| Compound | Theory | Distance to the nearest P atom (at its lowest site) [Å] | Height above the clean surface's outermost atom (at its lowest site) [Å] | Bader charge (at its lowest site) [e] | Magnitude of its Hirshfeld spin moment (at its lowest site) [μB] |
|---|---|---|---|---|---|
| a single P adatom on bare InP(110) | r2SCAN+rVV10 | 2.17 | 0.97 | -0.37 | 0.50 |